1. In5Ga2P3As4 (Cm), neutral In vacancy (site 2 of 5), 42-atom cell, from the pure elements: r2SCAN E_form 3.66 eV
2. HfSn3S6Se2 (Pm), neutral Sn vacancy (VSn) (next to 6 S), 24-atom supercell, referenced to the pure elements: optB86b-vdW (remark: doubtful: it includes the strain energy of another functional's geometry) E_form 3.16 eV
3. Sn3Ge3Si4 (Cm), neutral Ge vacancy (VGe) (next to 1 Ge, 1 Si and 2 Sn), 30-atom supercell, referenced to the pure elements: PET-OMAD-S (machine-learned potential) E_form 1.58 eV
4. Hf6ZrN7 (C2/m), neutral H interstitial, 42-atom cell, from the pure elements: PBEsol (remark: doubtful: it relaxed to a cell whose proportions differ from the given one's by over 8%) E_form 1.27 eV
5. In2AlPAs2 (P-3m1), neutral interstitial P (P_i), 24-atom supercell, referenced to the pure elements: r2SCAN E_form 0.40 eV
6. Sr3HfFe2O9 (P-3m1), neutral Fe vacancy, 45-atom cell, from the pure elements: PBEsol E_form 5.48 eV
7. VMo2NbSe8 (P-6m2), neutral interstitial H (H_i), 36-atom supercell, referenced to the pure elements: rVV10 E_form -0.02 eV
8. BeGaAlTe4 (I-4), neutral Te vacancy (VTe), 35-atom supercell, referenced to the pure elements: HSE06 E_form 2.56 eV